Computed values

1. am-InGaZnO4, O atom (neighbours Zn at 1.89 Å (which has 3 O), Zn at 1.98 Å (4 O), Zn at 2.00 Å (4 O), Zn at 2.00 Å (4 O)), pristine, quenched model 1, 1 eV broadening, energies calibrated against the measured ZnO peak: LAK with a full core hole on r2SCAN geometries (remark: not checked against measurements; a learned potential made the glass) cross section at the 1st of 3 maxima in the O K-edge NEXAFS spectrum 0.88 Mb, O K-edge XAS peak cross-section (peak 2 of 3) 0.89 Mb, σ_peak (O K-edge XAS, peak 3 of 3) 0.38 Mb